formula  symmetry  system  method  remark  surface energy [J/m²]  lab value
face-centered cubic gold(111)  -  7.1 Å slab  PBEsol+D3(BJ)  doubtful: it includes the strain energy of another functional's geometry  1.8  Au (Fm-3m): mean surface energy 1.39 J/m² (polycrystal)
NbTi<sub>3</sub>N<sub>4</sub>(11-20)  R-3m  6.0 Å slab  DFT (LDA)  -  3.1  -
GeSiO4  P2/c  (001) surface, 9.3 Å film  DFT-PBEsol  doubtful: it includes the strain energy of another functional's geometry  1.6  -
C54 titanium disilicide(010)  -  10.2 Å slab  DFT-PBEsol  -  2.2  -